DFT results

When the neutral V_Ni defect (site 2 of 3) in Y₂Ni₄CuAs₃ (P4̄m2, no. 115) (30 atoms per supercell, pure elements as reference) is calculated with PET-OMat-S (machine-learned potential), the E_f is 0.65 eV.